{"formula": "Si: the Si(001) surface with 1 N and 1 H added, and 3 Si removed, structure da9979", "xc": "r2SCAN", "energy difference ΔE with respect to the starting configuration [eV]": -0.77}